DFT results

| compound | theory | remark | Allen-Feldman thermal conductivity at 300 K [W/m-K] | Dth at 300 K [mm²/s] |
|---|---|---|---|---|
| amorphous As14Se86 | r²SCAN+rVV10 | a learned potential made the glass; this method failed its lab check; its conductivities tend to be low | 0.134 | 0.105 |
| amorphous In0.56Zn0.44O1.28 | r²SCAN+rVV10 | a learned potential made the glass; this method failed its lab check; its conductivities tend to be low | 0.782 | 0.304 |
| amorphous As24Se68Te8 | r²SCAN+rVV10 | a learned potential made the glass; this method failed its lab check; its conductivities tend to be low | 0.145 | 0.111 |
| amorphous C49H24Si17N10 at 1.893 g/cm³ | r²SCAN+rVV10 | a learned potential made the glass; this method failed its lab check; its conductivities tend to be low | 0.825 | 0.501 |
| amorphous Si0.52N0.23H0.18B0.07 (ρ = 2.011 g/cm³) | r²SCAN+rVV10 | a learned potential made the glass; this method failed its lab check; its conductivities tend to be low | 0.607 | 0.374 |
| amorphous Al2O3-Lu2O3-HfO2-SiO2 (28.3 mol% HfO2, 16.5 mol% Lu2O3 and 14.2 mol% SiO2, balance Al2O3) | r²SCAN+rVV10 | a learned potential made the glass; this method failed its lab check; its conductivities tend to be low | 0.839 | 0.354 |
| amorphous Hf0.82Lu0.18OxNy (N/(N+O) = 0.5) | r²SCAN+rVV10 | a learned potential made the glass; this method failed its lab check; its conductivities tend to be low | 0.789 | 0.328 |
| amorphous TiO2-La2O3-Al2O3 (23.7 mol% La2O3 and 7.9 mol% Al2O3, balance TiO2) | r²SCAN+rVV10 | a learned potential made the glass; this method failed its lab check; its conductivities tend to be low | 0.873 | 0.366 |
| amorphous Ge23S38Sb20Te19 | r²SCAN+rVV10 | a learned potential made the glass; this method failed its lab check; its conductivities tend to be low | 0.164 | 0.123 |
| amorphous Zn0.8Mg0.11Ga0.09O1.045 | r²SCAN+rVV10 | a learned potential made the glass; this method failed its lab check; its conductivities tend to be low | 0.774 | 0.288 |
| amorphous SiO2-Al2O3-P2O5 (21.4 mol% Al2O3 and 21.4 mol% P2O5, balance SiO2) | r²SCAN+rVV10 | a learned potential made the glass; this method failed its lab check; its conductivities tend to be low | 0.892 | 0.488 |
| amorphous Hf76Al18La6 oxynitride with 24% N | r²SCAN+rVV10 | a learned potential made the glass; this method failed its lab check; its conductivities tend to be low | 0.782 | 0.320 |
| amorphous In0.76Ga0.18Zn0.06O1.47 | r²SCAN+rVV10 | a learned potential made the glass; this method failed its lab check; its conductivities tend to be low | 0.772 | 0.309 |
| amorphous Ta2O5-La2O3 (30 mol% La2O3, balance Ta2O5) | r²SCAN+rVV10 | a learned potential made the glass; this method failed its lab check; its conductivities tend to be low | 0.690 | 0.308 |
| amorphous La83Zr17 oxide | r²SCAN+rVV10 | a learned potential made the glass; this method failed its lab check; its conductivities tend to be low | 0.765 | 0.353 |
| amorphous Ta2O5-Nb2O5-Bi2O3 (30 mol% Nb2O5 and 20 mol% Bi2O3, balance Ta2O5) | r²SCAN+rVV10 | a learned potential made the glass; this method failed its lab check; its conductivities tend to be low | 0.613 | 0.295 |
| amorphous Nb2O5-TiO2-TeO2 (21.2 mol% Nb2O5 and 8.5 mol% TiO2, balance TeO2) | r²SCAN+rVV10 | a learned potential made the glass; this method failed its lab check; its conductivities tend to be low | 0.628 | 0.292 |
| amorphous Ta2O5-TiO2-PbO (33.3 mol% Ta2O5 and 26.7 mol% PbO, balance TiO2) | r²SCAN+rVV10 | a learned potential made the glass; this method failed its lab check; its conductivities tend to be low | 0.679 | 0.302 |
| amorphous Sb23As7Ge7Te63 | r²SCAN+rVV10 | a learned potential made the glass; this method failed its lab check; its conductivities tend to be low | 0.150 | 0.127 |
| amorphous Al0.8Mg0.14Ta0.06O1.49 | r²SCAN+rVV10 | a learned potential made the glass; this method failed its lab check; its conductivities tend to be low | 1.35 | 0.549 |
| amorphous In0.63Ga0.29Sn0.08O1.54 | r²SCAN+rVV10 | a learned potential made the glass; this method failed its lab check; its conductivities tend to be low | 0.786 | 0.314 |
| amorphous Ge41S5Se29Si25 | r²SCAN+rVV10 | a learned potential made the glass; this method failed its lab check; its conductivities tend to be low | 0.244 | 0.161 |
| amorphous As19Se37S31Te13 | r²SCAN+rVV10 | a learned potential made the glass; this method failed its lab check; its conductivities tend to be low | 0.140 | 0.106 |
| amorphous Zn0.8Si0.2O1.2 | r²SCAN+rVV10 | a learned potential made the glass; this method failed its lab check; its conductivities tend to be low | 0.696 | 0.270 |